Simulation summary

Q: What does r2SCAN on r2SCAN+rVV10 geometries give for a Mo atom (in Cl3Mo; bonded to 3 Cl, and to 2 O of the surface) of the adsorbed product of the step O-H* + O-MoCl4* → (O)2MoCl3* + HCl (earlier: MoCl5 binds at O-H and loses Cl as HCl) on amorphous SiO2 with a surface OH density of 4.1 nm⁻² (coverage 0.69 × 10¹⁴ cm⁻²) (remark: one small patch, and a learned potential made the glass; the surface is metastable, as it has a lower form; the product may have lower forms; less sure, as electrons probably drifted into a level that the hole pulls down)?
A: The Bader charge of Mo with the core hole (hole charge included) is 2.03 e, the local spin moment of Mo in the presence of the core hole is 0.71 μ_B and the screening electrons gained by the adsorbate with the core hole (Bader count, which overstates charge transfer) is 0.56.